Calculations on gaseous PdH(acac)⁺ (doublet, rearranged, cation of: (acetylacetonato)hydridopalladium) with ωB97X-D3(BJ) yield a d_min(Pd–H) of 2.932 Å and a d_min(Pd–O) of 2.061 Å.